formula; case; method; remark; energy change on splitting the molecule into two hydroxyl groups [eV]
one added water molecule (whole or as two hydroxyls) in amorphous InGaZnO4; at a site beside a void where it rests at charge 0 as two hydroxyls, with O bonded to Zn at 1.92 Å, In at 2.11 Å, Zn at 2.24 Å, and O bonded to Ga at 1.96 Å, Zn at 2.17 Å, Ga at 2.20 Å; HSE; "a learned potential made the glass; not checked against measurements, and a related check on crystals missed; one site in one model"; -0.47